| Compound | Space group | System | Functional | Result |
|---|---|---|---|---|
| monoclinic O2Zr | - | defect pair of interstitial fluorine and interstitial hydrogen, charge +1, spin 1/2, about C1 symmetry, nucleus: Zr with 7 O at 2.06 to 2.27 Å, 3.06 Å from the atom with the most spin | HSE06 | quadrupole coupling eQVzz/h of ⁹¹Zr -23.5 MHz; field-gradient asymmetry η 0.09; net spin on the atom (in its Voronoi cell) -0.006 electrons; net s spin on the atom (in its PAW sphere) -0.001 electrons; net d spin on the atom (in its PAW sphere) -0.004 electrons |
| HfO4Zr | Pc | defect pair of a substitutional aluminum impurity at the hafnium site and a vacancy on the oxygen sublattice, polar orthorhombic phase, Hf and Zr in alternate (001) planes, charge +2, spin 1/2, on the O site with 2 Hf and 2 Zr at a mean 2.19 Å, about C1 symmetry, nucleus: Zr with 7 O at 2.01 to 2.36 Å, 2.36 Å from the atom with the most spin | r2SCAN on HSE06 geometries | quadrupole coupling eQVzz/h of ⁹¹Zr -44.4 MHz; net spin on the atom (in its Voronoi cell) -0.006 electrons |